Calculations on aqueous [Ge(C2H5NO2)(OH)(H2O)]⁺ (trigonal pyramidal, singlet, ligand bound by 1 carboxyl O, protonated at amine N; ligand, in any protonation state: glycinate) with B3LYP-D4/C-PCM with 12 explicit outer waters yield a mean Ge–O_carboxyl distance of 2.003 angstrom, an average Ge–O distance to the hydroxo ligands of 1.870 angstrom, a Ge–water bond distance (avg.) of 2.027 angstrom, a number of solute–outer water hydrogen bonds with the solute as donor of 6 and a number of hydrogen bonds donated to the solute by outer-shell water molecules of 3.